Computed values

r²SCAN on r²SCAN+rVV10 geometries gives one H2O molecule in methylated silica glass (SiCOH) with three Si atoms for every two methyl groups (simulation cell Si27C18O45H54) (remark: not checked against measurements; the glass is a bond-switching model) an E(host + gas) − E(host) − E(free gas) at the most stable site (median of 5 cells) of -0.33 eV. r²SCAN+rVV10 predicts that one Ar atom in hydrogenated amorphous silicon carbonitride (SiCN:H) with 21% H (modelled as Si46N32C26H28) (remark: not checked against measurements; the glass is a bond-switching model) has an E(host + gas) − E(host) − E(free gas) at the most stable site (median of 5 cells) of -0.18 eV and an energy of solution from the free gas into the most stable site, zero-point energy included (negative if bound, median of 5 simulation cells) of -0.16 eV. r²SCAN on r²SCAN+rVV10 geometries gives one N2 molecule in amorphous SiO2 network averaging 1/6 OH group per Si atom (model stoichiometry Si36O75H6) (remark: not checked against measurements; the glass is a bond-switching model) an E(host + gas) − E(host) − E(free gas) at the most stable site (median of 5 cells) of -0.08 eV. rev-vdW-DF2 on r²SCAN+rVV10 geometries predicts that one CO2 molecule in hydrogenated amorphous carbon (a-C:H, 36 at.% H, C96H54 cell) (remark: not checked against measurements; the glass is a bond-switching model; for the intact gas, which may also react with the glass) has an E(host + gas) − E(host) − E(free gas) at the most stable site (median of 5 cells) of -0.37 eV. PBE0-D3(BJ) on r²SCAN+rVV10 geometries predicts that one CO molecule in amorphous organosilicate dielectric (SiCOH) containing one -CH3 group per silicon atom (simulated as Si22C22O33H66) (remark: not checked against measurements; the glass is a bond-switching model) has an E(host + gas) − E(host) − E(free gas) at the most stable site (median of 5 cells) of -0.22 eV. r²SCAN on r²SCAN+rVV10 geometries gives one H2 molecule in amorphous-phase Si4O5N2 (remark: not checked against measurements; a learned potential made the glass) an E(host + gas) − E(host) − E(free gas) at the most stable site (median of 5 cells) of -0.03 eV. rev-vdW-DF2 on r²SCAN+rVV10 geometries predicts that one NO molecule in hybrid organosilica glass (SiCOH) with CH2 substituted for one in four bridging oxygens (simulation cell Si32C16O48H32) (remark: not checked against measurements; the glass is a bond-switching model; the search can miss sites where the gas takes an electron or reacts; in some cells a lower site may be missing) has an E(host + gas) − E(host) − E(free gas) at the most stable site (median of 5 cells) of -0.29 eV. r²SCAN on r²SCAN+rVV10 geometries gives one Kr atom in hydrogenated amorphous silicon carbide (SiC:H) with 42% H (modelled as Si40C44H60) (remark: not checked against measurements; the glass is a bond-switching model) an E(host + gas) − E(host) − E(free gas) at the most stable site (median of 5 cells) of 0.51 eV. rev-vdW-DF2 on r²SCAN+rVV10 geometries gives one NH3 molecule in a-SiOCN (11 at.% H, Si40O40N18C10H14 supercell) (remark: not checked against measurements; the glass is a bond-switching model) an E(host + gas) − E(host) − E(free gas) at the most stable site (median of 5 cells) of -0.70 eV. rev-vdW-DF2 on r²SCAN+rVV10 geometries gives one N2 molecule in bond-switch-generated a-SiO2 of normal density (remark: not checked against measurements; the glass is a bond-switching model) an E(host + gas) − E(host) − E(free gas) at the most stable site (median of 5 cells) of -0.25 eV. PBE0-D3(BJ) on r²SCAN+rVV10 geometries gives one CO2 molecule in hydrogenated amorphous silicon (a-Si:H) containing 10% hydrogen (H12Si108 supercell) (remark: not checked against measurements; a learned potential made the glass; for the intact gas, which may also react with the glass) an E(host + gas) − E(host) − E(free gas) at the most stable site (median of 5 cells) of -0.16 eV. r²SCAN on r²SCAN+rVV10 geometries gives one Xe atom in Si42C10O64 model of amorphous silicon oxycarbide containing 9 at.% carbon and no hydrogen (remark: not checked against measurements; the glass is a bond-switching model) an E(host + gas) − E(host) − E(free gas) at the most stable site (median of 5 cells) of -0.07 eV. PBE0-D3(BJ) on r²SCAN+rVV10 geometries predicts that one NH3 molecule in a-SiBCN (8 at.% H, Si28B24N54C8H10 supercell) (remark: not checked against measurements; the glass is a bond-switching model; for the intact gas, which may also react with the glass; in some cells counted from a lower form of the glass) has an E(host + gas) − E(host) − E(free gas) at the most stable site (median of 5 cells) of -1.44 eV. rev-vdW-DF2 on r²SCAN+rVV10 geometries gives one Ar atom in amorphous-phase Si3N4 (remark: not checked against measurements; a learned potential made the glass) an E(host + gas) − E(host) − E(free gas) at the most stable site (median of 5 cells) of 1.21 eV. r²SCAN on r²SCAN+rVV10 geometries predicts that one H2O molecule in amorphous ZrO2 (remark: not checked against measurements; a learned potential made the glass; for the intact gas, which may also react with the glass) has an E(host + gas) − E(host) − E(free gas) at the most stable site (median of 5 cells) of -0.61 eV. rev-vdW-DF2 on r²SCAN+rVV10 geometries gives one CO molecule in organosilicate glass (SiCOH) with one methyl group to three Si (modelled as Si30C10O55H30) (remark: not checked against measurements; the glass is a bond-switching model; in some cells a lower site may be missing) an E(host + gas) − E(host) − E(free gas) at the most stable site (median of 5 cells) of -0.24 eV. r²SCAN on r²SCAN+rVV10 geometries predicts that one He atom in amorphous SiCN:H dielectric whose H atomic fraction is 39% (represented by Si36N22C28H54) (remark: not checked against measurements; the glass is a bond-switching model) has an E(host + gas) − E(host) − E(free gas) at the most stable site (median of 5 cells) of 0.00 eV. PBE0-D3(BJ) on r²SCAN+rVV10 geometries gives one H2O molecule in amorphous-phase HfO2 (remark: not checked against measurements; a learned potential made the glass; for the intact gas, which may also react with the glass) an E(host + gas) − E(host) − E(free gas) at the most stable site (median of 5 cells) of -0.50 eV. rev-vdW-DF2 on r²SCAN+rVV10 geometries gives one HCl molecule in P-doped silica glass (PSG, atomic P/Si = 1/8, Si32P4O74 supercell) (remark: not checked against measurements; the glass is a bond-switching model; for the intact gas, which may also react with the glass) an E(host + gas) − E(host) − E(free gas) at the most stable site (median of 5 cells) of -0.43 eV. r²SCAN on r²SCAN+rVV10 geometries predicts that one He atom in amorphous-phase Al2SiO5 (remark: not checked against measurements; a learned potential made the glass; in some cells counted from a lower form of the glass) has an E(host + gas) − E(host) − E(free gas) at the most stable site (median of 5 cells) of 0.07 eV. rev-vdW-DF2 on r²SCAN+rVV10 geometries gives one He atom in amorphous-phase Al3O3N (remark: not checked against measurements; a learned potential made the glass) an E(host + gas) − E(host) − E(free gas) at the most stable site (median of 5 cells) of 0.40 eV. PBE0-D3(BJ) on r²SCAN+rVV10 geometries predicts that one H2O molecule in amorphous-phase TiO2 (remark: not checked against measurements; a learned potential made the glass; for the intact gas, which may also react with the glass) has an E(host + gas) − E(host) − E(free gas) at the most stable site (median of 5 cells) of -0.69 eV. rev-vdW-DF2 on r²SCAN+rVV10 geometries predicts that one H2 molecule in amorphous-phase TiSi2O6 (remark: not checked against measurements; a learned potential made the glass; in some cells counted from a lower form of the glass) has an E(host + gas) − E(host) − E(free gas) at the most stable site (median of 5 cells) of -0.14 eV. rev-vdW-DF2 on r²SCAN+rVV10 geometries predicts that one He atom in amorphous-phase Ta2O5 (remark: not checked against measurements; a learned potential made the glass) has an E(host + gas) − E(host) − E(free gas) at the most stable site (median of 5 cells) of -0.01 eV. PBE0-D3(BJ) on r²SCAN+rVV10 geometries gives one H2O molecule in B/P co-doped amorphous silica (3 B and 2 P per 14 Si, Si28B6P4O75 supercell) (remark: not checked against measurements; the glass is a bond-switching model) an E(host + gas) − E(host) − E(free gas) at the most stable site (median of 5 cells) of -0.70 eV. rev-vdW-DF2 on r²SCAN+rVV10 geometries predicts that one He atom in amorphous HfSiO4 (remark: not checked against measurements; a learned potential made the glass) has an E(host + gas) − E(host) − E(free gas) at the most stable site (median of 5 cells) of -0.06 eV. PBE0-D3(BJ) on r²SCAN+rVV10 geometries predicts that one H2O molecule in amorphous SiOₓ with x = 1.5 (modelled as Si44O66) (remark: not checked against measurements; the glass is a bond-switching model) has an E(host + gas) − E(host) − E(free gas) at the most stable site (median of 5 cells) of -0.57 eV. rev-vdW-DF2 on r²SCAN+rVV10 geometries predicts that one H2 molecule in amorphous-phase GeS2 (remark: not checked against measurements; a learned potential made the glass) has an E(host + gas) − E(host) − E(free gas) at the most stable site (median of 5 cells) of -0.12 eV. r²SCAN+rVV10 predicts that one He atom in amorphous-phase Ga2O3 (remark: not checked against measurements; a learned potential made the glass) has an E(host + gas) − E(host) − E(free gas) at the most stable site (median of 5 cells) of 0.10 eV and an energy of solution from the free gas into the most stable site, zero-point energy included (negative if bound, median of 5 simulation cells) of 0.15 eV. rev-vdW-DF2 on r²SCAN+rVV10 geometries gives one H2O molecule in silicon-rich hydrogenated amorphous silicon nitride (SiN:H) with 13% H (modelled as Si52N56H16) (remark: not checked against measurements; the glass is a bond-switching model; for the intact gas, which may also react with the glass) an E(host + gas) − E(host) − E(free gas) at the most stable site (median of 5 cells) of -0.54 eV.